According to PBEsol+DMFT, triclinic TiVMn2S8 (#2) (P-1-type order, 67% pairs of dissimilar atoms) has a theoretical band gap E_g of 0.0 eV.
According to PBE0-1/3, trigonal ordered Cd0.75Zn0.25S0.25Se0.75 (#156) has a theoretical band gap E_g of 2.8 eV.